Formula  Symmetry  Theory  Remark  E_f [eV atom⁻¹]
ZnGeN2  P2_1/c  MACE-MPA-0 (machine-learned potential)  -  -0.2
Ta2SSe3  R3m  LDA  doubtful: it includes the strain energy of another functional's geometry  -0.9
WMoS2Se2  P3m1  r2SCAN+rVV10  doubtful: it includes the strain energy of another functional's geometry  -0.8
Al3NPAs  P3m1  vdW-DF-cx  -  -0.6
YSc2GaN4  R3m  PBE  -  -1.3
Ru7Co  P4/mmm  PBEsol  -  0.1
MnCoNi2  F-43m  PBE  doubtful: it includes the strain energy of another functional's geometry  0.1
Zn3Ga2O6  R3m  r2SCAN  doubtful: it includes the strain energy of another functional's geometry  -1.8